According to GGA-PBEsol, the (111) surface of L12 MnPt3 (Pm-3m) (4.5 Å film) has a work function φ of 5.31 eV.
At the DFT-LDA level, the (0001) surface of MoPb₂ (P6₂22) (5.0 Å film) shows a work function φ of 4.12 eV.